At the HSE06 hybrid DFT level, the point defect Mn_W in WO3 [P2_1/c] (remark: this method missed its lab check) shows an upper limit of the stable charge-state range of 1 e.
At the HSE06 hybrid DFT level, the point defect Sb_Ga in Ga3AlP4 [P-43m] (an ordered alloy) (remark: a further charge may be stable) shows an upper limit of the stable charge-state range of 2 e and a lowest stable charge state q of 0.00 e.
According to DD-RSH-CAM, the point defect Cd_C in Si2CN4 [Aea2] (remark: a further charge may be stable; the carriers may be the host's own; a charge may not be stable) has an upper limit of the stable charge-state range of 4 e.
According to DD-RSH-CAM, the point defect Mn_Ga in Ga7AlAs8 [F-43m] (an ordered alloy, on the 4a site with 4 As neighbours at a mean 2.46 Å) (remark: a further charge may be stable; this method missed its lab check) has an upper limit of the stable charge-state range of 0.00 e and a lowest stable charge state q of -1 e.